Calculated properties

vdW-DF-C09 gives triclinic TaNbTiVSe8 (P-1, triclinic) a density of states within about 0.4 eV of the Fermi level of 0.570 states/eV per atom, a spin polarisation near the Fermi level of 29.39 % and a largest spin moment on one atom of 1.585 μB. PBE+D3(BJ) gives monoclinic ordered In0.5Al0.5S0.5Se0.5 (Pm, monoclinic) a hole mass (harmonic mean over directions) of 0.360 m_e. rev-vdW-DF2 gives a 2D form of orthorhombic FeCoSeTe (Pmm2, orthorhombic) (3 ML) (remark: doubtful) a cleavage energy of 0.45 J/m². PET-OMAD-S+D3(BJ) (machine-learned potential) gives the (001) surface of B20 CoSi (4.4 Å thick layer) a surface energy of 3.05 J/m². revPBE gives a neutral Ag vacancy in Li2AgSn (F-43m) (32-atom cell) a density of states within about 0.4 eV of the Fermi level of 0.302 states/eV per atom. PBEsol gives a 2D form of BiSbSeS2 a lattice constant a of 3.969 Å, a mean distance to the nearest neighbour of 2.747 Å, a height between the outermost atoms of 6.706 Å and a mean distance from S to its 3 nearest neighbours of 2.692 Å. PBE predicts that a neutral Li-on-S antisite in Li2S (Immm) (under +3.6% of biaxial strain in the (110) plane, 24-atom cell) has a mean outward shift of the defect site's first shell of neighbours of 0.172 Å and a largest shift of a host atom of 0.186 Å. WC predicts that trigonal ordered Mg0.5Hg0.5Se (P3m1, trigonal) has a volume of 28.3 Å³ per atom.